Compound & Symmetry & Case & Functional & Mean C 1s binding energy with a core hole [eV] & Range of the C 1s binding energies over the sites [eV] \\
\hline
CeMn2Si2C & P4/mmm & element: C & r²SCAN, with a core hole & 282.33 & 0.00 \\